First-principles data

## RuAl (Pm-3m, cubic), Cu_Ru-N_i pair, CsCl-type structure, 108-site supercell, separation 3.72 Å, 1 shared host neighbour, N with 2 Al and 4 Ru neighbours
DFT-r2SCAN results
shortest N-Al distance: 1.82 Å